r2SCAN+rVV10 run on BaIrIn2 (Cmcm) finished: solar absorptance αs (flat surface) = 44 %, −ε′/ε″ (800 nm) = 0.05
r²SCAN run on ordered Ta0.5Nb0.5C (R-3m) finished: solar absorptance αs (flat surface) = 34 %, −ε′/ε″ (633 nm) = 0.67, reflectance at 633 nm = 59 %, visible light transmittance of a film 10 nm thick = 45 %, polarised reflectance contrast ΔR at 633 nm = 3 points, middle principal plasma frequency normalised by the highest = 1
r²SCAN run on ThBi3Te (P4/nmm) finished: solar absorptance αs (flat surface) = 38 %, −ε′/ε″ (633 nm) = 0.23, reflectance at 633 nm = 63 %, polarised reflectance contrast ΔR at 633 nm = 18 points
r²SCAN run on Sc2SnC (P63/mmc) finished: solar absorptance αs (flat surface) = 47 %, −ε′/ε″ (633 nm) = 0.19, reflectance at 633 nm = 57 %, visible light transmittance of a film 10 nm thick = 33 %, polarised reflectance contrast ΔR at 633 nm = 27 points, mean interband contribution to Im ε between 800 and 2500 nm = 11.8
r²SCAN run on YNiZn (P-62m) finished: solar absorptance αs (flat surface) = 36 %, −ε′/ε″ (633 nm) = 0.28, reflectance at 633 nm = 57 %, visible light transmittance of a film 10 nm thick = 26 %, polarised reflectance contrast ΔR at 633 nm = 3 points, mean interband contribution to Im ε between 800 and 2500 nm = 42.8
r²SCAN run on Li2Mg2Ga5Al (R3m) finished: solar absorptance αs (flat surface) = 38 %, −ε′/ε″ (300 nm) = 1.61, reflectance at 300 nm = 77 %, visible light transmittance of a film 10 nm thick = 8 %, polarised reflectance contrast ΔR at 300 nm = 3 points, middle principal plasma frequency normalised by the highest = 1
r²SCAN run on SrMg2Au (Cmcm) finished: solar absorptance αs (flat surface) = 32 %, −ε′/ε″ (300 nm) = 1.10, reflectance at 300 nm = 54 %, visible light transmittance of a film 10 nm thick = 32 %
r2SCAN+rVV10 run on BaNiSb3 (Pm-3m) finished: solar absorptance αs (flat surface) = 32 %, −ε′/ε″ (633 nm) = 0.73, reflectance at 633 nm = 65 %, visible light transmittance of a film 10 nm thick = 35 %, polarised reflectance contrast ΔR at 633 nm = 0 points, middle principal plasma frequency normalised by the highest = 1
r2SCAN+rVV10 run on CaNiOsSi2 (I-4m2) finished: solar absorptance αs (flat surface) = 47 %, −ε′/ε″ (633 nm) = 0.12, reflectance at 633 nm = 53 %
r²SCAN run on CaNiCd2 (Cmcm) finished: solar absorptance αs (flat surface) = 34 %, −ε′/ε″ (633 nm) = 0.51, reflectance at 633 nm = 63 %, visible light transmittance of a film 10 nm thick = 31 %, polarised reflectance contrast ΔR at 633 nm = 20 points, middle principal plasma frequency normalised by the highest = 0.80
r²SCAN run on Li3Cu4CoO8 (C2/m) finished: solar absorptance αs (flat surface) = 68 %, −ε′/ε″ (633 nm) = 0.00, reflectance at 633 nm = 33 %, visible light transmittance of a film 10 nm thick = 50 %, polarised reflectance contrast ΔR at 633 nm = 18 points, middle principal plasma frequency normalised by the highest = 0.79
r²SCAN run on Sr2Sn3Bi3 (R-3m) finished: solar absorptance αs (flat surface) = 20 %, −ε′/ε″ (633 nm) = 1.51, reflectance at 633 nm = 81 %, visible light transmittance of a film 10 nm thick = 25 %
r²SCAN run on LiMg2In3 (Pmma) finished: solar absorptance αs (flat surface) = 19 %, −ε′/ε″ (250 nm) = 2.86, reflectance at 250 nm = 79 %, visible light transmittance of a film 10 nm thick = 19 %, polarised reflectance contrast ΔR at 250 nm = 5 points
r²SCAN run on Pd2Al (Pnma) finished: solar absorptance αs (flat surface) = 35 %, −ε′/ε″ (633 nm) = 0.55, reflectance at 633 nm = 64 %, visible light transmittance of a film 10 nm thick = 30 %, polarised reflectance contrast ΔR at 633 nm = 7 points, middle principal plasma frequency normalised by the highest = 0.89
r²SCAN run on BaAl2 (Fd-3m) finished: solar absorptance αs (flat surface) = 36 %, −ε′/ε″ (250 nm) = 1.06, reflectance at 250 nm = 60 %, visible light transmittance of a film 10 nm thick = 24 %, polarised reflectance contrast ΔR at 250 nm = 0 points
r2SCAN+rVV10 run on BaCu2Sb2 (P4/nmm) finished: solar absorptance αs (flat surface) = 49 %, −ε′/ε″ (633 nm) = 0.00, reflectance at 633 nm = 34 %, visible light transmittance of a film 10 nm thick = 34 %, polarised reflectance contrast ΔR at 633 nm = 9 points, middle principal plasma frequency normalised by the highest = 1
r²SCAN run on MgAuIn (P-62m) finished: solar absorptance αs (flat surface) = 20 %, −ε′/ε″ (633 nm) = 1.27, reflectance at 633 nm = 76 %, visible light transmittance of a film 10 nm thick = 21 %, polarised reflectance contrast ΔR at 633 nm = 16 points
r²SCAN run on In3NbMoS4 (P3m1) finished: solar absorptance αs (flat surface) = 37 %, −ε′/ε″ (633 nm) = 0.62, reflectance at 633 nm = 55 %, visible light transmittance of a film 10 nm thick = 48 %
r²SCAN run on NiAs-type NiSb finished: solar absorptance αs (flat surface) = 37 %, −ε′/ε″ (250 nm) = 0.48, reflectance at 250 nm = 52 %, visible light transmittance of a film 10 nm thick = 33 %, polarised reflectance contrast ΔR at 250 nm = 2 points, middle principal plasma frequency normalised by the highest = 1
r²SCAN run on PdTl2 (I4/mcm) finished: solar absorptance αs (flat surface) = 29 %, −ε′/ε″ (633 nm) = 1.04, reflectance at 633 nm = 74 %, visible light transmittance of a film 10 nm thick = 28 %
r²SCAN run on Mg3AuGa2Al3 (P-62m) finished: solar absorptance αs (flat surface) = 32 %, −ε′/ε″ (300 nm) = 1.32, reflectance at 300 nm = 71 %, visible light transmittance of a film 10 nm thick = 13 %, polarised reflectance contrast ΔR at 300 nm = 15 points, middle principal plasma frequency normalised by the highest = 0.83
r²SCAN run on FeSi-type PdAl finished: solar absorptance αs (flat surface) = 43 %, −ε′/ε″ (633 nm) = 0.20, reflectance at 633 nm = 56 %, visible light transmittance of a film 10 nm thick = 35 %, polarised reflectance contrast ΔR at 633 nm = 0 points, middle principal plasma frequency normalised by the highest = 1
r²SCAN run on SrPdN (P42/mmc) finished: solar absorptance αs (flat surface) = 55 %, −ε′/ε″ (633 nm) = 0.00, reflectance at 633 nm = 34 %, visible light transmittance of a film 10 nm thick = 68 %
r²SCAN run on BaBi2Sb (P4/mmm) finished: solar absorptance αs (flat surface) = 24 %, −ε′/ε″ (633 nm) = 1.32, reflectance at 633 nm = 77 %, visible light transmittance of a film 10 nm thick = 30 %, polarised reflectance contrast ΔR at 633 nm = 4 points